Simulation summary

| compound | symmetry | theory | result |
|---|---|---|---|
| tetragonal Rb$_2$TcI$_4$Br$_2$ | I4/mmm, no. 139 | r2SCAN+rVV10 | energy above hull 7 meV/atom; cohesive energy 2.95 eV/atom; density 4.68 g/cm³; formation energy with spin-orbit coupling -1.043 eV/atom |
| monoclinic SrPd$_2$InSn | P2$_1$/m, no. 11 | r2SCAN | electrons per atom (filled shells, Sn 5s) 1.5; band centre from the Fermi level (filled shells, Sn 5s) -7.63 eV; electrons per atom (filled shells, Sn 5p) 3.0; band centre from the Fermi level (filled shells, Sn 5p) -2.76 eV |